| compound | case | theory | remark | result |
|---|---|---|---|---|
| Ni(CO)4 adsorbed on Ni-terminated δ-Ni2Si(100) (axes b < a < c) precovered with 3.8 Cl per nm² | 1.05 nm² cell | rev-vdW-DF2 | the layer rearranges into a higher form than its reference, and a lower one may exist; it may split as it lands | Bader charge on the adsorbate (net) -0.26 e; work function change upon adsorption, ΔΦ -0.14 eV; highest harmonic vibrational frequency of the adsorbate 2064 cm^-1 |
| HBr adsorbed on GaN(10-10) whose surface Ga and N atoms each bind a single F and a single H, respectively | associative (non-dissociative) adsorption at 1.01 nm⁻² | r²SCAN+rVV10 | - | Bader charge on the adsorbate (net, positive for electron loss) 0.05 e; change in vacuum level on adsorption -0.12 eV |
| N<sub>2</sub>H<sub>4</sub> coadsorbed with acac on Mo(110) (acac preadsorbed at 2.3 nm⁻²) | 1.75 nm² cell, acac: acetylacetonate | rev-vdW-DF2 | the layer has a lower arrangement that the search missed | Bader charge on the adsorbate (net) 0.13 e; work function change upon adsorption, ΔΦ -0.34 eV; highest harmonic vibrational frequency of the adsorbate 3362 cm^-1 |
| COOH adsorbed on the (211) face of iridium after preadsorption of 1.6 C5H4CH3 groups per nm² | simulation cell of 1.82 nm² in the surface plane | rev-vdW-DF2 | - | Bader charge on the adsorbate (net) -0.42 e; work function change upon adsorption, ΔΦ -0.12 eV; highest harmonic vibrational frequency of the adsorbate 3504 cm^-1 |
| CH<sub>3</sub>CH<sub>2</sub>I on the Ru(0001) surface at a 2,4-dimethylpentadienyl precoverage of 1.3 nm⁻² | 1.59 nm² cell, dmpd: 2,4-dimethylpentadienyl | rev-vdW-DF2 | - | Bader charge on the adsorbate (net) 0.03 e; work function change upon adsorption, ΔΦ -0.33 eV; highest harmonic vibrational frequency of the adsorbate 3029 cm^-1 |
| MeOH adsorbed on α-cristobalite SiO2(101) with 4.9 NH2 per nm² | associative (non-dissociative) adsorption at 0.61 nm⁻² | r²SCAN+rVV10 | the surface is metastable, as it has a lower form | Bader charge on the adsorbate (net, positive for electron loss) -0.03 e; change in vacuum level on adsorption 0.38 eV |
| SiH3 adsorbed on Si-terminated MnP-type RhSi(011) (axes b < a < c) precovered with 4.4 CH2CHCH2 per nm² | simulation cell of 1.58 nm² in the surface plane | rev-vdW-DF2 | - | Bader charge on the adsorbate (net) 0.31 e; work function change upon adsorption, ΔΦ -0.04 eV; highest harmonic vibrational frequency of the adsorbate 2148 cm^-1 |
| AlH(CH<sub>3</sub>)<sub>2</sub> on Al/Ni-terminated NiAl(110) with 3.2 preadsorbed PF<sub>3</sub> per nm² | simulation cell of 0.94 nm² in the surface plane | rev-vdW-DF2 | - | Bader charge on the adsorbate (net) 0.25 e; work function change upon adsorption, ΔΦ -0.12 eV; highest harmonic vibrational frequency of the adsorbate 3045 cm^-1 |
| adsorbed SiHCl<sub>3</sub> on NiSi(111) (mixed Ni/Si termination, Cl precoverage 6.9 nm⁻²) | simulation cell of 1.16 nm² in the surface plane | rev-vdW-DF2 | - | Bader charge on the adsorbate (net) 0.00 e; work function change upon adsorption, ΔΦ 0.18 eV; highest harmonic vibrational frequency of the adsorbate 2203 cm^-1 |
| CH<sub>3</sub>N(CH)CH<sub>2</sub>CH<sub>2</sub>N(CH<sub>3</sub>)CH<sub>3</sub> adsorbate on Ni<sub>2</sub>Al<sub>3</sub>(10-11), Al-terminated | - | rev-vdW-DF2 | - | Bader charge on the adsorbate (net) -1.63 e; work function change upon adsorption at one adsorbate per 1.21 nm² -1.08 eV; highest harmonic vibrational frequency of the adsorbate 3035 cm^-1 |
| SiHCl2 adsorbed on Si-terminated IrSi(011) (axes b < a < c) precovered with 4.4 PF3 per nm² | simulation cell of 1.57 nm² in the surface plane | rev-vdW-DF2 | - | Bader charge on the adsorbate (net) 0.00 e; work function change upon adsorption, ΔΦ -0.09 eV; highest harmonic vibrational frequency of the adsorbate 1483 cm^-1 |
| OH adsorbed on Si-terminated PtSi(011) (axes b < a < c) carrying 7.6 preadsorbed O per nm² | simulation cell of 1.58 nm² in the surface plane | rev-vdW-DF2 | the surface itself rearranges; the layer rearranges into a lower form than its reference; may include a further rebuilding of the surface | Bader charge on the adsorbate (net) -0.78 e; work function change upon adsorption, ΔΦ 0.07 eV; highest harmonic vibrational frequency of the adsorbate 3431 cm^-1 |
| Mo((CH3)3CN)2 adsorbed on Mo/Si-terminated tetragonal MoSi2(110) | - | rev-vdW-DF2 | - | Bader charge on the adsorbate (net) -0.85 e; work function change upon adsorption at one adsorbate per 1.61 nm² -0.67 eV; highest harmonic vibrational frequency of the adsorbate 3011 cm^-1 |
| Hf(CH<sub>3</sub>O)(CH<sub>3</sub>) adsorbed on the Si-terminated HfSi(210) surface (b < c < a) | - | rev-vdW-DF2 | - | Bader charge on the adsorbate (net) 0.04 e; work function change upon adsorption at one adsorbate per 1.07 nm² -0.93 eV; highest harmonic vibrational frequency of the adsorbate 2979 cm^-1 |
| Si<sub>3</sub>H<sub>8</sub> on Co/Si-terminated CoSi(100) with 3.4 preadsorbed CH<sub>2</sub>CHCH<sub>2</sub> per nm² | simulation cell of 1.17 nm² in the surface plane | rev-vdW-DF2 | the layer rearranges into a higher form than its reference, and a lower one may exist; it may split as it lands | Bader charge on the adsorbate (net) -0.09 e; work function change upon adsorption, ΔΦ 0.32 eV; highest harmonic vibrational frequency of the adsorbate 2165 cm^-1 |
| atomic iodine adsorbed on rhodium (111) with fluorine preadsorbed at 9.9 atoms/nm² | simulation cell of 1.01 nm² in the surface plane | rev-vdW-DF2 | - | Bader charge on the adsorbate (net) 0.33 e; work function change upon adsorption, ΔΦ -0.67 eV; highest harmonic vibrational frequency of the adsorbate 150 cm^-1 |
| TiI4 adsorbed on Al-terminated γ-TiAl(110) precovered with 8.8 CH3 per nm² | 1.37 nm² cell | rev-vdW-DF2 | the surface itself rearranges; the layer rearranges into a lower form than its reference; the layer has a lower arrangement that the search missed; the search may have missed a lower arrangement of the layer; may include a further rebuilding of the surface; the layer is metastable | Bader charge on the adsorbate (net) -0.23 e; work function change upon adsorption, ΔΦ 0.48 eV; highest harmonic vibrational frequency of the adsorbate 314 cm^-1 |
| Al(CH<sub>3</sub>)<sub>2</sub> on Al-terminated RuAl(100) with 1.9 preadsorbed PF<sub>3</sub> per nm² | simulation cell of 1.07 nm² in the surface plane | rev-vdW-DF2 | - | Bader charge on the adsorbate (net) 0.45 e; work function change upon adsorption, ΔΦ -0.32 eV; highest harmonic vibrational frequency of the adsorbate 3013 cm^-1 |
| CH3COOH adsorbed on clean IrO<sub>2</sub>(110) | associative (non-dissociative) adsorption at 0.83 nm⁻² | r²SCAN+rVV10 | the thin slab distorts; at best metastable, as a reacted form is lower in r2SCAN+rVV10 | Bader charge on the adsorbate (net, positive for electron loss) 0.15 e; adsorption-induced work function change -0.94 eV |
| RhCl2 on Al/Rh-terminated RhAl(110) in the presence of preadsorbed CH (7.9 × 10¹⁴ cm⁻²) | slab cell with a surface area of 1.01 nm² | rev-vdW-DF2 | the surface itself rearranges; the search may have missed a lower arrangement of the layer | Bader charge on the adsorbate (net) -1.62 e; work function change upon adsorption, ΔΦ 0.60 eV; highest harmonic vibrational frequency of the adsorbate 305 cm^-1 |
| adsorbed cyclo[C(CH<sub>3</sub>)CH(SiI<sub>2</sub>)CHCHCH] on ScSi(010) with Sc/Si termination (lattice axes ordered c < a < b) | - | rev-vdW-DF2 | some starts fell apart, so it may be short-lived | Bader charge on the adsorbate (net) -1.36 e; work function change upon adsorption at one adsorbate per 1.16 nm² 0.61 eV; highest harmonic vibrational frequency of the adsorbate 3133 cm^-1 |
| Al(CH<sub>3</sub>) adsorbed on the mixed aluminum/iridium-terminated (110) face of IrAl already carrying 9.8 aluminum adatoms per square nanometer | simulation cell of 1.02 nm² in the surface plane | rev-vdW-DF2 | an adsorbed state may be short-lived; the search may have missed a lower arrangement of the layer | Bader charge on the adsorbate (net) 1.13 e; work function change upon adsorption, ΔΦ -0.03 eV; highest harmonic vibrational frequency of the adsorbate 3004 cm^-1 |
| SiH2I2 adsorbed on Si-terminated NiSi2(111) precovered with 5.2 CH2CHCH2 per nm² | 1.15 nm² cell | rev-vdW-DF2 | the surface itself rearranges; the layer has a lower arrangement that the search missed; the search may have missed a lower arrangement of the layer | Bader charge on the adsorbate (net) 0.04 e; work function change upon adsorption, ΔΦ -0.02 eV; highest harmonic vibrational frequency of the adsorbate 2193 cm^-1 |
| CoCp(CO)2 adsorbed on Si-terminated CoSi2(111) precovered with 8.1 Cl per nm² | 1.49 nm² cell | rev-vdW-DF2 | the surface itself rearranges | Bader charge on the adsorbate (net) 0.20 e; work function change upon adsorption, ΔΦ -0.84 eV; highest harmonic vibrational frequency of the adsorbate 3165 cm^-1 |
| WCl<sub>5</sub> adsorption complex on clean Pd(111) | associative (non-dissociative) adsorption at 0.95 nm⁻² | r²SCAN+rVV10 | - | Bader charge on the adsorbate (net, positive for electron loss) -0.48 e; adsorption-induced work function change 0.47 eV; adsorbate spin magnetic moment from Hirshfeld partitioning (absolute value) 0.97 μB |
| acetylacetone (enol) adsorbed on bare diamond(100), with symmetric dimers (2×1) | associative (non-dissociative) adsorption at 0.99 nm⁻² | r²SCAN+rVV10 | at best metastable, as a reacted form is lower in r2SCAN+rVV10 | Bader charge on the adsorbate (net, positive for electron loss) -0.36 e; change in vacuum level on adsorption -0.55 eV |
| adsorbed SiCHCH<sub>2</sub> on θ-CuAl<sub>2</sub>(101) with mixed Al/Cu termination | - | rev-vdW-DF2 | - | Bader charge on the adsorbate (net) -2.20 e; work function change upon adsorption at one adsorbate per 1.41 nm² -0.22 eV; highest harmonic vibrational frequency of the adsorbate 2927 cm^-1 |
| Si<sub>2</sub>Cl<sub>6</sub> on Si-terminated NbSi<sub>2</sub>(10-12) with 6.5 preadsorbed CH<sub>3</sub> per nm² | simulation cell of 1.53 nm² in the surface plane | rev-vdW-DF2 | the surface itself rearranges; may include a further rebuilding of the surface | Bader charge on the adsorbate (net) -0.01 e; work function change upon adsorption, ΔΦ 0.00 eV; highest harmonic vibrational frequency of the adsorbate 589 cm^-1 |
| Zr(NMe2)4 (TDMAZ) adsorbed on the pristine Cu(100) surface | associative (non-dissociative) adsorption at 0.99 nm⁻² | r²SCAN+rVV10 | - | Bader charge on the adsorbate (net, positive for electron loss) 0.01 e; adsorption-induced work function change -1.41 eV |
| CHCHCCHCHC adsorbed on Pt(111) | - | rev-vdW-DF2 | - | Bader charge on the adsorbate (net) -0.21 e; work function change upon adsorption at one adsorbate per 1.29 nm² -0.88 eV; highest harmonic vibrational frequency of the adsorbate 3050 cm^-1 |
| EtOH adsorbed on bare rutile GeO2(110) | coverage 0.93 per nm², intact | r²SCAN+rVV10 | - | Bader charge on the adsorbate (net, positive for electron loss) 0.11 e; change in vacuum level on adsorption -1.04 eV |
| octafluorocyclobutane adsorbed on fluorinated anatase TiO2(101), with 5.2 terminal F and 5.2 bridging F per nm² | coverage 0.86 per nm², intact | r²SCAN+rVV10 | - | Bader charge on the adsorbate (net, positive for electron loss) 0.00 e; change in vacuum level on adsorption -0.06 eV |